Calculated properties

compound	space group	system	functional	remark	result
orthorhombic Hf₀.₅Zr₀.₅O₂(100) film on an amorphous SiO₂ substrate	-	Hf atom (bonded to 7 O at 2.02 to 2.50 Å and 1 Cl at 2.52 Å; bonded to the added Cl; 0.7 Å into the orthorhombic Hf0.5Zr0.5O2 from the interface) at an O vacancy with added Cl (charge +1; 0.6 Å into the orthorhombic Hf0.5Zr0.5O2 from the interface) in a stack	HSE06	one small model of the interface; the alloy is an ordered stand-in	hafnium partial atomic charge (IAO scheme, ground state) 1.57 e
subsurface interstitial P under the Si-terminated C49-TiSi2(021) surface	-	axes a < c < b, 1.2 P atoms/nm², most stable site up to 2.37 Å deep	BEEF-vdW on rescaled rev-vdW-DF2 geometries	the same calculation in rev-vdW-DF2 missed its lab check on pure metals; the real surface would probably be partly covered by its own adatoms; a host atom moved far off its site; metastable, as a structure with a displaced host atom lies over 1 eV lower	E_abs(P) vs. PH₃(g) − 3/2 H₂(g) (exothermic if < 0) 2.60 eV; E − E(P on surface) 3.78 eV
a bilayer of HfSSe (S-Hf-Se from the bottom) on HfSSe (Se-Hf-S from the bottom) in AcB AcB stacking	-	sites lettered from the bottom, anions in capitals	HSE06 on r2SCAN+rVV10 geometries	not checked against measurements	E_VBM(Γ) − E_vac (top side) -6.355 eV; projected weight of the highest-energy valence band state on layer 1 from the bottom 50 %; projected weight of the highest-energy valence band state on layer 2 from the bottom 50 %; M-valley conduction band edge E_c relative to the vacuum level on the upper side -4.878 eV; wavefunction weight on layer 1 from the bottom at the conduction band edge E_c 50 %; wavefunction weight on layer 2 from the bottom at the conduction band edge E_c 50 %
amorphous InGaZnO_x (In/Ga/Zn molar ratio 1/4/1)	-	In atom (neighbours O at 2.10, 2.10, 2.12, 2.12 and 2.13 Å; nearest metal Ga at 3.23 Å; 4.43 Å from the defect) at an O vacancy holding one H (charge 0; as H on metal; the missing O was bonded to 3 Ga and 1 Zn; nearest metals Ga at 1.7 Å, Ga at 1.9 Å, Ga at 2.5 Å, Zn at 2.7 Å and Ga at 3.6 Å)	LAK on r2SCAN geometries	a learned potential made the glass; it may ionize in a larger cell; this form is never the stable one in HSE06	s-projected atomic spin population (PAW sphere) 0.002 electrons; n_p↑ − n_p↓ within the atomic PAW sphere 0.000 electrons; d-orbital spin population in the atom's PAW sphere 0.000 electrons
rhombohedral LaAlO3	R-3c	Pd on Al's site	HSE06	-	most positive thermodynamically stable charge state 1 e; minimum stable charge state -3 e
hydroxylated monoclinic HfO2(-111), with 2.3 terminal OH, 2.3 bridging OH and 2.3 H2O per nm²	-	surface O atom (bonded to O and 3 Hf; 2.4 Å below the adsorbate-free surface's top heavy atom; one of 2 alike) beside reacted F2 (split into 2 × F (on Hf)), coverage 0.76 per nm²	r2SCAN on r2SCAN+rVV10 geometries	other products may be lower; less sure, as electrons probably drifted into a level that the hole pulls down	Q_Bader of O (final state, incl. core-hole charge) -0.43 e
Mo(PhEt)2 adsorbed on Mo(321) precovered with 9.0 NH per nm²	-	1.67 nm² cell, PhEt: ethylbenzene	RPBE//rev-vdW-DF2	the same calculation in rev-vdW-DF2 missed its lab check on clean surfaces; the search may have missed a lower arrangement of the layer	adsorption energy, with more negative values meaning stronger binding 0.38 eV
clean Ge(100)-p(2×2) with buckled dimers	-	C atom (bonded to 3 C) of intact adsorbed Ru(EtCp)2, surface concentration Γ = 0.78 nm⁻²	HSE06 ΔSCF on r2SCAN+rVV10 geometries	its lab check passed, but had no case like this; partly dissociated, with a bond stretched by over 18%; less sure, as electrons probably drifted into a level that the hole pulls down	C 1s binding energy (referenced to the vacuum level of the adsorbate-free surface, calibrated to one measured line) 289.48 eV
tetragonal (P42/nmc) Hf₀.₂₅Zr₀.₇₅O₂ doped with 3.12 at.% Ti (cation basis)	-	zero pressure, one Zr₂₄Hf₇TiO₆₄ SQS	r2SCAN+rVV10	not checked against measurements	orientationally averaged ε_∞ 5.06
bixbyite In₂O₃	-	Ca incorporated on the In sublattice (CaIn), In site, CN = 6 (O), d_avg = 2.18 Å, M = 2 μB (q = +1), 1 μB (q = 0)	HISS	the same atoms are lower as another defect; such values missed their lab check	accepting-mode phonon energy ħΩ for charge state +1, along the +1/0 configuration coordinate 26 meV; relaxation energy in charge state 0, from the equilibrium geometry of charge state +1 1.48 eV; electron–phonon coupling strength (Huang–Rhys factor) in charge state 0, from the geometry of charge state +1 42; accepting-mode phonon energy ħΩ for charge state 0, along the +1/0 configuration coordinate 33 meV; 0 K emission peak width (FWHM) for capture of a CBM electron by the +1 charge state 0.53 eV
Si_3≡C• defect near the interface of SiO₂ on the polar faces of 4H-SiC	-	0.8 Å into the 4H-SiC from interface 2, the C face, (000-1), of 4H-SiC against SiO2, total charge 0, reaction: C-H + HF → C-F + H2	r2SCAN	one path at one site in one model; an end point may not be fully relaxed; not checked against measurements	activation barrier in the forward direction 5.02 eV; E_a,rev 2.87 eV; energy difference between final and initial states, E_f − E_i 2.15 eV
a single Cu adatom at a close-packed step of Pd(100)	-	-	PBEsol	-	shortest distance to an Pd atom at the bottom of the step 2.47 Å; net Bader charge at the bottom of the step 0.22 e; absolute value of the Hirshfeld magnetic moment at the step's foot 0.00 Bohr magnetons